r2SCAN run on Mg3Zn2Se5 (I-4m2) (remark: without LO-TO splitting) finished: highest zone-center phonon = 345 cm⁻¹
MACE-MPA-0 (machine-learned potential) run on InPbCsCl6 (P312), -1.6% axial strain in the [11-20] direction finished: energy relative to the unstrained cell = 0.359 meV/atom, uniaxial stress, positive in tension = -0.173 GPa
HSE06 run on rock-salt CdS (Fm-3m), +0.5% uniaxial strain along [110] finished: theoretical band gap = 1.21 eV; vs lab value: unstrained CdS (wurtzite, zincblende): band gap = 2.42 eV (300 K, direct)
HSE06 run on InSi2 (R-3m) finished: density of states within about 0.2 eV of the Fermi level = 0.218 states/eV per atom, mean Fermi velocity = 13.59 10⁵ m/s
r2SCAN run on FeGaAl (I4mm) finished: theoretical band gap = 0.22 eV
BLYP run on Ag5Ba (F-43m) finished: density of states within about 0.2 eV of the Fermi level = 0.646 states/eV per atom
PBEsol run on ordered Cd0.5Zn0.5S (P3m1), (0001) biaxial strain, ε = +2% finished: volume = 22.4 Å³ per atom
rev-vdW-DF2 run on VRbN2 (Fd-3m) finished: formation energy = -0.88 eV per atom
r2SCAN run on β-strontium aluminate (P6_322) finished: formation energy = -3.28 eV per atom; vs lab value: SrAl2O4 (SOL-A): formation enthalpy = -559.4 kcal/mol (298 K)
r2SCAN+D3(BJ)-ATM run on Mo3S5Se (P3m1) finished: theoretical band gap = 0.70 eV
PBEsol on HSE06 bands+SOC run on ordered Sn0.125Si0.875 (P-4m2) (remark: doubtful) finished: hole mobility at 300 K (in the basal plane) = 2737 cm²/(V s), hole mobility at 300 K (along c) = 2289 cm²/(V s), hole mobility at 300 K (in the strained plane, on average) = 2737 cm²/(V s), hole mobility at 300 K (normal to the strained plane) = 2289 cm²/(V s)
PET-OMAD-S (machine-learned potential) run on InCuIrHf (F-43m) finished: lowest optical phonon at the zone centre (negative if imaginary) = 93.91 cm⁻¹